According to HSE06 on r2SCAN geometries, the nearest metal to an H on metal at an O vacancy holding one H (charge -1; with two electrons trapped on metals) in InGaZnO4 in a low-density amorphous state at 5.24 g/cm³ (remark: such values missed their lab check; a learned potential made the glass; some sites may ionize in a larger cell; some sites include a lasting rearrangement of the glass; most sites are probably less stable than at charge +1) has a ⁷¹Ga QCC magnitude (C_Q), avg. of 16 sites where the metal is Ga of 17.4 MHz, a ⁷¹Ga QCC magnitude (C_Q), min. of 16 sites where the metal is Ga of 5.0 MHz, an upper end of the range of unsigned ⁷¹Ga quadrupole couplings C_Q at 16 such gallium sites of 32.6 MHz, a 1σ spread in the absolute ⁷¹Ga quadrupole coupling constant C_Q across 16 sites where the atom is Ga of 7.6 MHz and a mean magnitude of the ⁷¹Ga quadrupole coupling constant C_Q over the 13 sites bonded to 3 O and 1 H of 18.2 MHz.